First-principles data

a-InGaZnO (In:Ga:Zn = 10:1:1), O atom (bonded to 3 In and 1 Zn at 2.02 to 2.16 Å), pristine, quenched model 6; LAK on r2SCAN geometries (remark: such values missed their lab check; a learned potential made the glass; the sign means little, as η is near 1); ¹⁷O quadrupolar coupling constant C_Q: -1.16 MHz
NbSi<sub>2</sub> (P6<sub>2</sub>22), vacancy-mediated migration of Zr, at a Nb lattice site with a paired Nb vacancy, rich limits bounded by the pure elements or by spontaneously forming vacancies, no competing compounds included; PBEsol on r2SCAN geometries (remark: the same calculation in r2SCAN missed its lab check; an upper bound; diffusion in real samples may be far faster); E<sub>a</sub> for diffusion, equilibrium c<sub>v</sub>, Nb-rich: 8.64 eV; E<sub>a</sub> for diffusion, equilibrium c<sub>v</sub>, Si-rich: 6.66 eV
the reaction ZrBr4* → ZrBr3* + Br* on Al-terminated D023-ZrAl3(110); rev-vdW-DF2 (remark: this method puts whole depositions too far uphill); energy of reaction with all species adsorbed separately: 0.32 eV
vacuum-separated HfO<sub>2</sub> (100) slab containing 7 cation planes and constructed from the antipolar orthorhombic structure (space group Pbca), indices in the a, b, c = 10.0, 5.2, 5.0 Å setting, adsorbate-free; r2SCAN+rVV10 (remark: not checked against measurements); surface stress along the 5.04 Å cell edge (tensile positive): 0.50 N/m; surface stress in the in-plane direction orthogonal to the 5.04 Å edge of the surface cell (positive values tensile): 2.94 N/m; magnitude of the surface stress f<sub>xy</sub> (x along the 5.04 Å cell edge): 4.02 N/m
a-InGaZnO (In:Ga:Zn = 4:2:3), O atom (neighbours Zn at 1.93 Å (which has 5 O), In at 2.06 Å (6 O), In at 2.07 Å (5 O)), melt-quench model no. 5, without defects, 1 eV smearing, energy calibration from the experimental ZnO peak position; r2SCAN with a full core hole (remark: such values missed their lab check; a learned potential made the glass); O K-edge absorption onset at a cross section of 0.25 Mb: 531.60 eV; intensity-weighted mean energy of the O K-edge absorption (528–548 eV): 538.48 eV; oxygen K-edge absorption peak energy (1st of 3 peaks): 533.0 eV; energy position of oxygen K-edge XANES peak 2 of 3: 536.1 eV; hν at O K-edge XAS peak 3 of 3: 538.3 eV
Ru<sub>2</sub>Al<sub>3</sub> (I4/mmm), vacancy-mediated migration of vanadium, replacing aluminum, with an aluminum-site vacancy as its partner; DFT (r2SCAN); net Bader charge of the V atom in the transition state: 0.88 e; μ(V) at the transition state: 0.94 Bohr magnetons; saddle-point relaxation volume: -7.1 Å^3; shortest V–Ru separation in the transition-state geometry: 2.39 Å; shortest V–Al separation in the transition-state geometry: 2.60 Å
dissociation of adsorbed CH<sub>2</sub>CH into adsorbed C<sub>2</sub>H<sub>2</sub> and H on Rh(100); rev-vdW-DF2 (remark: not checked against measurements); energy of reaction with all species adsorbed separately: -0.60 eV
the reaction SiHCl3* → SiHCl2* + Cl* on Ni/Si-terminated NiSi(111) precovered with 1.9 (Cp) per nm², 1.54 nm² cell; harmonic transition-state theory on r2SCAN+rVV10//rev-vdW-DF2 (remark: the same calculation in rev-vdW-DF2 missed its lab check on clean surfaces' barriers; the surface itself rearranges; the layer rearranges into a higher form than its reference, and a lower one may exist; a lower path, on which other bonds change too, may exist; the saddle is mainly another motion than the bond's breaking); lg(k<sub>fwd</sub>/s⁻¹) at 200 °C: 1.5; lg(k<sub>fwd</sub>/s⁻¹) at 300 °C: 3.3; lg(k<sub>fwd</sub>/s⁻¹) at 400 °C: 4.6; log10 of the reverse rate constant in s⁻¹ at 300 °C, per site at unit coverages: -12.2; base-10 logarithm of the reaction probability per incident gas molecule at 300 °C, if not blocked by the layer: -8.6